Al,Sc-codoped polar orthorhombic (Pca2_1) Hf$_{0.5}$Zr$_{0.5}$O$_2$ with Al on 3.12% and Sc on 3.12% of the cation sites and compensating vacancies on 1.56% of the O sites, at zero stress, one Hf$_{15}$Zr$_{15}$AlScO$_{63}$ SQS realization, spatially uniform switching, roles of polar and spacer layers exchanged; HSE06 on r2SCAN+rVV10 geometries (remark: not checked against measurements; may be too low, as this method's own top may lie elsewhere; another path to the same state is lower); polarisation switching barrier: 44.0 meV per formula unit